brownmillerite (Ca2FeAlO5): theory against experiment

Formation energy: experiment: -5066.8 kJ/mol for Ca4Al2Fe2O10, or -2.9175 eV/atom (formation enthalpy, 298 K); -5080 kJ/mol for Ca4Al2Fe2O10, or -2.925 eV/atom (formation enthalpy, 298 K); -5070 kJ/mol for Ca4Al2Fe2O10, or -2.919 eV/atom (formation enthalpy, 298 K) | calculated: PBE+U -2.958 eV/atom; r2SCAN+U -2.922 eV/atom; DFT-r2SCAN -2.858 eV/atom
Young's modulus: experiment: 125 GPa | calculated: r2SCAN+U 189 GPa; DFT-r2SCAN 185 GPa
Density: experiment: 3.76 g/cm³ (brownmillerite, listed as specific gravity); 3.77 g/cm³ | calculated: DFT-r2SCAN 3.75 g/cm³; r2SCAN+U 3.73 g/cm³